Computed values

NaGe3 (Pm-3m, No. 221) was studied in PBEsol (remark: doubtful), where its Fermi-surface average of vF equals 7.335 10⁵ m/s. Cr3Te (Fm-3m) was studied in r²SCAN (remark: doubtful), where its Fermi-surface average of vF equals 2.756 10⁵ m/s. Within PW91, MoHfN2 (P-3m1, No. 164) (remark: doubtful) is found to have a Fermi-surface average of vF of 3.433 10⁵ m/s. Bi2PbMg (P4/mmm, No. 123) (+2.4% equibiaxial strain in (001)) was studied in PW91 (remark: doubtful), where its Fermi-surface average of vF equals 8.655 10⁵ m/s. Within r2SCAN+rVV10, Al2In (I4/mmm, No. 139) (remark: doubtful) is found to have a Fermi-surface average of vF of 12.21 10⁵ m/s. SnGe (P2/c, No. 13) was studied in PBE (remark: doubtful), where its Fermi-surface average of vF equals 9.879 10⁵ m/s. AgCu2Sn (Fm-3m) (+4.5% biaxial strain in the (111) plane) was studied in LDA (VWN) (remark: doubtful), where its Fermi-surface average of vF equals 10.14 10⁵ m/s. rock-salt ZrN was studied in PBE (remark: doubtful), where its Fermi-surface average of vF equals 10.11 10⁵ m/s.